DFT results

Calculations on Ge2Si (No. 139) with r²SCAN (remark: doubtful: the k-mesh, or the interpolation on it, may be too coarse) yield a N(E) within ~0.2 eV of EF of 0.408 states/eV per atom and a mean carrier speed at the Fermi energy of 11.84 10⁵ m/s.
With GGA-PBEsol, we obtain for the (11-20) surface of BAlAsSb (No. 156) (film thickness 3.8 Å) an E_vac − E_VBM of 5.11 eV.